Calculated properties

HgTlCl, (100)-oriented film, roughly 9 angstroms thick, using the ordered phase's crystallographic axes, outermost chlorine atoms replaced by iodine by SCAN+rVV10 => ionization energy 5.45 eV
orthorhombic LiInS2, (100) surface, 13.8 Å thick film by optB88-vdW => ionization energy 6.12 eV
orthorhombic YAlN2 (Pna21), (010) surface, 7.0 Å thick film by DFT (r2SCAN) => ionization energy 4.07 eV
MgSn3O4, neutral missing Sn atom (site 1 of 2) in a sheet, periodic cell with 32 atoms by DFT (r2SCAN) (remark: doubtful) => ionization energy 5.00 eV
monoclinic Mo4S5Se2Te (Pm), two-dimensional structure, 1-layer slab by DFT (LDA) (remark: doubtful) => ionization energy 5.44 eV
CsZnBr3 (C2/m), (001) surface, 11.6 Å film by hybrid DFT (HSE06) => ionization energy 7.24 eV
monoclinic Sb2SSeTe (C2/m), two-dimensional structure, 1-layer slab by DFT (LDA) => ionization energy 5.22 eV
monoclinic Rb2Cd2OSe2 (C2/m), (010) surface, 10.6 Å thick film by MS0 => ionization energy 4.68 eV
monoclinic CdHgZnSe3 (Cm), (010) surface, 6.3 Å thick film by SCAN+rVV10 => ionization energy 5.76 eV
scheelite-type ScVO4 (I41/a), (001) surface, 13.2 Å film by DFT (r2SCAN) => ionization energy 8.11 eV
SnZnSSe, sheet by TM (remark: doubtful) => ionization energy 5.68 eV
monoclinic Sc3NO3 (P21/m), (010) surface, 7.8 Å thick film by DFT-PBEsol => ionization energy 4.48 eV
NaLuPo2 (R-3m), (11-20) surface, 6.6 Å film by DFT-PBEsol => ionization energy 4.17 eV
MgBeSe2 (Cm), (010) surface, 5.8 Å film by HISS => ionization energy 6.85 eV
orthorhombic K3Na2I5 (Immm), (010) surface, 10.3 Å thick film by DFT-PBEsol => ionization energy 5.72 eV
NiMoO4 (Cmcm), (110) surface, 4.7 Å film by r2SCAN+rVV10 => ionization energy 7.38 eV
rhombohedral Mg2SeI2 (R-3m), two-dimensional structure, 1-layer slab by rev-vdW-DF2 => ionization energy 6.29 eV
NaF3 (R-3m), (11-20) surface, 7.4 Å film by HLE17 => ionization energy 10.43 eV
monoclinic LaY2ScO6 (Cm), (010) surface, 3.7 Å thick film by r2SCAN+D3(BJ) => ionization energy 4.72 eV
trigonal ScTeI (P3m1), two-dimensional structure, 2L by r2SCAN+D3(BJ) (remark: doubtful) => ionization energy 4.54 eV
CdI2, Hg substituting for Cd in a sheet, 1 in 12 by vdW-DF2 => ionization energy 6.59 eV
monoclinic In3Al2AsSb4 (C2), (100) surface, 14.9 Å thick film by DFT (r2SCAN) => ionization energy 4.92 eV
monoclinic Ga4Se3S (C2/m), two-dimensional structure, 2L by HISS+SOC => ionization energy 6.39 eV
Cd2OSe (Cmc21), (110) surface, 3.6 Å film by DFT (r2SCAN) => ionization energy 6.00 eV